DFT results

crystal, symmetry, case, method, total spin magnetic moment of the cell [Bohr magnetons], highest spin magnetic moment among all atomic sites [Bohr magnetons]
triclinic Na4FeO4 (sodium iron oxide), "P-1, no. 2", "Mg-for-Na substitution (MgNa) (site 3 of 4), 12.5% Mg doping", LDA, 9, 3.646
monoclinic H12CrN4Cl2I, "C2/m, no. 12", "neutral N-on-Cl antisite (NCl), supercell of 40 atoms", LDA, 4, 3.120
LiBiCl6, R-3, "Zn substituting for Li, 1 in 4", PBE, 0.922, 0.055
tetragonal Mg2ZnSSe2, "I-4m2, no. 119", "As-for-Zn substitution (AsZn), 20% As doping", r²SCAN, 1, 0.332
NaCl-type NaI, -, "neutral I interstitial (I_i), supercell of 32 atoms", PBEsol, 1, 0.219
Ruddlesden–Popper Sr3Ti2O7, I4/mmm, "N substituting for O (site 3 of 3), 14.3% N", LAK, 1, 0.583
orthorhombic ordered MoS1.5Se0.5, "Pmn2_1, no. 31", "Sb-for-Mo substitution (SbMo) (next to 3 S and 3 Se), 12.5% Sb doping", PBE+D3(BJ), 0.996, 0.226
tetragonal LuBi2O4Cl, "P4/mmm, no. 123", "Ti-for-Bi substitution (TiBi), 12.5% Ti doping", PW91, 0.938, 0.783